DFT results

Within HSEsol, Cd5Mg3Se4Te4 (R3m, #160) is found to have a computed energy band gap of 1.22 eV.